unsaturated bond on a C atom bonded to three Si atoms, close to the interface of SiO2 on the polar faces of 4H-SiC, model 4, depth 0.9 Å in the 4H-SiC, SiO2 on C-face (000-1), interface 2
functional: HSE06
remark: one site in one model; one charge is only metastable; this method failed its lab check
E_opt(+1 → 0) above EV of 4H-SiC: 0.07 eV
lattice relaxation energy following the vertical +1 → 0 transition: 0.41 eV
configuration coordinate displacement ΔQ for the +1/0 transition: 1.0 amu^½ Å